Computed values

According to HISS, N on C's site near the interface of nitrided SiO2 on the polar faces of 4H-SiC (3.8 Å into the 4H-SiC from interface 1 (4H-SiC Si face (0001), SiO2 nitrided)) (remark: one site in one model; the same calculation in HSE06 missed its lab check) has a (+1/-1) charge transition level above the VBM of 4H-SiC of 3.67 eV.